O8Si3Ti [C2/m], (010)-plane biaxial strain: +2.25% | PBE | calculated band gap Eg: 1.91 eV